Simulation summary

A Cl atom (in ClH2Si; bonded to Si) of reacted SiH2Cl2 (split into ClH2Si (on P) and Cl (on In)) on bare InP (110) substrate (adsorption density 0.68 nm⁻²) was studied in r2SCAN ΔSCF on r2SCAN+rVV10 geometries (remark: its lab check passed, but had no case like this; other products may be lower), where its BE(Cl 2p3/2) relative to E_vac of the surface prior to adsorption (single-line experimental calibration) equals 204.91 eV.
A Cl atom (in Cl4Si2; bonded to Si, and to Si of the surface; Cl-Si 2.22 Å, Cl-surface Si 2.33 Å) of reacted Si2Cl6 (split into Cl4Si2 (on N and Si) and 2 × Cl (on Si)) on bare (0001)-oriented β-Si3N4 surface (adsorption density 0.67 nm⁻²) was studied in r2SCAN ΔSCF on r2SCAN+rVV10 geometries (remark: its lab check passed, but had no case like this; the surface is metastable, as it has a lower form; other products may be lower), where its BE(Cl 2p3/2) relative to E_vac of the surface prior to adsorption (single-line experimental calibration) equals 206.05 eV.
A Cl atom (bonded to Mo, and to Si of the surface; one of 4 alike) of intact adsorbed MoCl5 on adsorbate-free Si(100) with buckled Si-Si dimers in a p(2×2) arrangement (adsorption density 0.85 nm⁻²) was studied in HSE06 ΔSCF on r2SCAN+rVV10 geometries (remark: its lab check passed, but had no case like this; may be in another magnetic state; at best metastable, as a reacted form is lower; less sure, as electrons probably drifted into a level that the hole pulls down), where its BE(Cl 2p3/2) relative to E_vac of the surface prior to adsorption (single-line experimental calibration) equals 205.07 eV.
Within HSE06 ΔSCF on r2SCAN+rVV10 geometries, a Cl atom (in Cl2Zr; bonded to Zr; one of 2 alike) of the adsorbed product of the step O-H* + O-ZrCl3* → (O)2ZrCl2* + HCl (earlier: ZrCl4 binds at O-H and loses Cl as HCl) on hydroxylated α-Al2O3(0001), with 15.3 bridging OH per nm² (coverage 0.73 per nm²) (remark: its lab check passed, but had no case like this; the product may have lower forms) is found to have a BE(Cl 2p3/2) relative to E_vac of the surface prior to adsorption (single-line experimental calibration) of 202.60 eV.
Within RPBE ΔSCF on r2SCAN+rVV10 geometries, a Cl atom (bonded to Ti of the surface; one of 3 alike) of reacted GaCl3 (split into Ga (on Si) and 3 × Cl (on Ti)) on TiSi2(001) (Strukturbericht C54, clean surface) (adsorption density 0.64 nm⁻²) (remark: its lab check passed, but had no case like this; the thin slab distorts; the surface is metastable, as it has a lower form; other products may be lower) is found to have a BE(Cl 2p3/2) relative to the Fermi edge with single-line experimental calibration of 198.34 eV.
A Cl atom (bonded to 2 Cu of the surface) of the adsorbed product of the step SiH2Cl2 → SiH2Cl* + Cl* on pristine Cu(110) (adsorption density 0.93 nm⁻²) was studied in RPBE ΔSCF on r2SCAN+rVV10 geometries (remark: its lab check passed, but had no case like this; the product may have lower forms), where its BE(Cl 2p3/2) relative to the Fermi edge with single-line experimental calibration equals 198.10 eV.
Within PBEsol ΔSCF on r2SCAN+rVV10 geometries, a Cl atom (in AlClHO; bonded to Al) of the adsorbed product of the step O-AlMeCl* + H2O → O-AlCl(OH)* + CH4 (earlier: AlMe2Cl monomer binds at O-H and loses Me as CH4) on hydroxylated monoclinic HfO2(-111), with 2.3 terminal OH and 2.3 bridging OH per nm² (coverage 0.76 per nm²) (remark: its lab check passed, but had no case like this; the product may have lower forms) is found to have a BE(Cl 2p3/2) relative to E_vac of the surface prior to adsorption (single-line experimental calibration) of 204.46 eV.
Within PBEsol ΔSCF on r2SCAN+rVV10 geometries, a Cl atom (bonded to Mo, and to Al of the surface; one of 4 alike) of intact adsorbed MoCl5 on pristine Al(111) (adsorption density 0.91 nm⁻²) (remark: its lab check passed, but had no case like this; may be in another magnetic state) is found to have a BE(Cl 2p3/2) relative to the Fermi edge with single-line experimental calibration of 198.30 eV.
Within HSE06 ΔSCF on r2SCAN+rVV10 geometries, a Cl atom (bonded to B; accepting 2 H bonds from O; one of 3 alike) of intact adsorbed BCl3 on (0001) face of AlN with three quarters of its outermost aluminum atoms bound to OH and the remainder to H2O (adsorption density 1.00 nm⁻²) (remark: its lab check passed, but had no case like this; the slab has an unscreened polarization field; the surface is metastable, as it has a lower form; the slab's own field lowers the top's lines by roughly 0.55 eV against the substrate's; a bond of the surface opens) is found to have a BE(Cl 2p3/2) relative to E_vac of the surface prior to adsorption (single-line experimental calibration) of 203.83 eV.
Within HSE06 ΔSCF on r2SCAN+rVV10 geometries, a Cl atom (bonded to Mo; one of 2 alike) of intact adsorbed MoO2Cl2 on hydroxylated MgO(111), with 13.1 bridging OH per nm² (coverage 1.09 per nm²) (remark: its lab check passed, but had no case like this; a bond of the surface opens; less sure, as electrons probably drifted into a level that the hole pulls down) is found to have a BE(Cl 2p3/2) relative to E_vac of the surface prior to adsorption (single-line experimental calibration) of 201.79 eV.
Within PBEsol ΔSCF on r2SCAN+rVV10 geometries, a Cl atom (bonded to 3 Ru of the surface) of the adsorbed product of the step SiCl4 → SiCl3* + Cl* on pristine Ru(0001) (adsorption density 0.99 nm⁻²) (remark: its lab check passed, but had no case like this; the product may have lower forms) is found to have a BE(Cl 2p3/2) relative to the Fermi edge with single-line experimental calibration of 198.98 eV.
A Cl atom (bonded to Ge of the surface; one of 2 alike) of reacted GeCl4 (split into Cl2Ge (on Ge) and 2 × Cl (on Ge)) on adsorbate-free Ge(100) with buckled Ge-Ge dimers in a p(2×2) arrangement (adsorption density 0.78 nm⁻²) was studied in r2SCAN ΔSCF on r2SCAN+rVV10 geometries (remark: its lab check passed, but had no case like this; other products may be lower), where its BE(Cl 2p3/2) relative to E_vac of the surface prior to adsorption (single-line experimental calibration) equals 202.88 eV.
A Cl atom (bonded to 3 Y of the surface) of reacted HfCl4 (split into Cl3Hf (on O and Y) and Cl (on Y)) on bare bixbyite Y2O3(111) (coverage 0.52 per nm²) was studied in r2SCAN ΔSCF on r2SCAN+rVV10 geometries (remark: its lab check passed, but had no case like this; other products may be lower), where its BE(Cl 2p3/2) relative to E_vac of the surface prior to adsorption (single-line experimental calibration) equals 203.11 eV.